First-principles data

ReRuB4 (rhenium ruthenium boride) in P-6m2, neutral V_{B} (site 1 of 2), calculated in a cell of 24 atoms
functional: PBEsol
N(E) within ~0.4 eV of EF: 0.278 states/eV per atom

ScAgSn in P31m
functional: r2SCAN+SOC
N(E) within ~0.4 eV of EF: 0.256 states/eV per atom

intermetallic Li3Ag in Fm-3m, neutral Ag_{Li} (next to 8 Li), calculated in a cell of 32 atoms
functional: WC
N(E) within ~0.4 eV of EF: 0.366 states/eV per atom

TaCu in R-3m, neutral Cu-on-Ta antisite, 32-atom cell
functional: PBE
N(E) within ~0.4 eV of EF: 0.732 states/eV per atom

Rh2As (rhodium arsenide) in Fm-3m, Sb_{As}, Sb doping level: 25%
functional: LDA
N(E) within ~0.4 eV of EF: 0.403 states/eV per atom

CoNi3Pd4 in R-3m
functional: PBEsol
N(E) within ~0.4 eV of EF: 1.380 states/eV per atom
spin polarisation in the vicinity of the Fermi level: -67.40 %
largest single-site spin moment (m_max): 2.066 μ_B

Co3S4 (cobalt sulfide) in I41/amd, neutral Co_{i}, calculated in a cell of 28 atoms
functional: r2SCAN
N(E) within ~0.4 eV of EF: 0.556 states/eV per atom

dhcp Co
functional: LDA
N(E) within ~0.4 eV of EF: 1.022 states/eV per atom
spin polarisation in the vicinity of the Fermi level: -47.83 %
largest single-site spin moment (m_max): 1.634 μ_B
expt.: Co (phase not stated): ordered moment 1.71 μB (for Co, spin moment, 3d plus 4s, neutron diffraction)

TiTaSi4 (titanium tantalum silicide) in C2/m
functional: r2SCAN
N(E) within ~0.4 eV of EF: 0.382 states/eV per atom

Hf4C3N in Pm-3m
functional: MS2
N(E) within ~0.4 eV of EF: 0.166 states/eV per atom

IrO2 in P42/mnm, Sb substituting for Ir, 12.5% Sb
functional: LDA
N(E) within ~0.4 eV of EF: 0.424 states/eV per atom

NbW2MoSe8 in Pmm2, neutral Se-on-W antisite (site 1 of 2), 24-atom cell
functional: PBE
N(E) within ~0.4 eV of EF: 0.447 states/eV per atom

HfNbAlC in P-3m1, neutral Hf vacancy, 32-atom cell
functional: PBE
N(E) within ~0.4 eV of EF: 0.494 states/eV per atom

CuO (copper oxide) in P42/mmc, N_{O}, N doping level: 12.5%
functional: r2SCAN
N(E) within ~0.4 eV of EF: 0.503 states/eV per atom

NbWTe4 (niobium tungsten telluride) in P-6m2, neutral V_{Te} (next to 3 Nb), calculated in a cell of 24 atoms
functional: r2SCAN+rVV10
N(E) within ~0.4 eV of EF: 0.231 states/eV per atom

TiSeS in P-3m1, Cl_{S}, 1-in-8 replacement
functional: PBE+D3(BJ)
remark: doubtful
N(E) within ~0.4 eV of EF: 0.361 states/eV per atom

antiperovskite MgCNi3
functional: r2SCAN
remark: doubtful
N(E) within ~0.4 eV of EF: 0.639 states/eV per atom
spin polarisation in the vicinity of the Fermi level: -14.94 %

Hf2TiCN2 in P3m1, F_{C}, 1-in-4 replacement
functional: MS2
N(E) within ~0.4 eV of EF: 0.331 states/eV per atom

SbVSe4 in Imma
functional: PBEsol
N(E) within ~0.4 eV of EF: 0.461 states/eV per atom

Pt3NiAl4 in R3, Li substituting for Ni, 1 in 4
functional: PBEsol
N(E) within ~0.4 eV of EF: 0.155 states/eV per atom

HfSiTe, Se_{Te} in a sheet, in-plane biaxial strain ε = +0.5%, substitution fraction 1/8
functional: rev-vdW-DF2
remark: doubtful
N(E) within ~0.4 eV of EF: 0.259 states/eV per atom

Hf3TiSe8 in C2/m
functional: r2SCAN+SOC
N(E) within ~0.4 eV of EF: 0.128 states/eV per atom

InGa6As2Sb5 in R3m, Se_{Sb} (site 2 of 5), Se doping level: 20%
functional: LAK
N(E) within ~0.4 eV of EF: 0.119 states/eV per atom

BaSr2CdGe4Si in Cm
functional: PBEsol
N(E) within ~0.4 eV of EF: 0.275 states/eV per atom
formation energy referenced to the Cm phases of Sr3CdGe4Si and Ba3CdGe4Si: 12.16 meV/atom

Ti3CN2 in P-3m1
functional: SCAN
N(E) within ~0.4 eV of EF: 0.359 states/eV per atom

Fe2Co3 in I4/mmm
functional: PBE
N(E) within ~0.4 eV of EF: 0.782 states/eV per atom
spin polarisation in the vicinity of the Fermi level: -59.60 %
largest single-site spin moment (m_max): 2.719 μ_B

Si3Ge2Sn in P3m1
functional: LDA
N(E) within ~0.4 eV of EF: 0.085 states/eV per atom

intermetallic NiZnSn2 in P-3m1, Ag_{Zn}, 11.1% Ag doping, -2% biaxial strain in the (0001) plane
functional: PBE
N(E) within ~0.4 eV of EF: 0.387 states/eV per atom

CuSnO2 (copper tin oxide) in P4mm, Li_{Cu}, 1-in-8 replacement
functional: PBE+D3(BJ)
remark: doubtful
N(E) within ~0.4 eV of EF: 0.453 states/eV per atom

W2AlSi3 in P4mm, Sn substituting for Si (next to 4 Al, 1 Si and 5 W), 1 in 12
functional: PBE
N(E) within ~0.4 eV of EF: 0.343 states/eV per atom

W4MoN5 (tungsten molybdenum nitride) in Amm2, S_{N} (site 3 of 5), S doping level: 20%
functional: LDA
N(E) within ~0.4 eV of EF: 0.502 states/eV per atom

CaCu5 in P6/mmm
functional: revPBE
N(E) within ~0.4 eV of EF: 0.396 states/eV per atom